DFT results

1. ScNbGe (P4/nmm): r2SCAN formation enthalpy -0.72 eV atom⁻¹
2. CsKNaLuF₆ (I4̄): HSE06 calculated band gap E_g 8.58 eV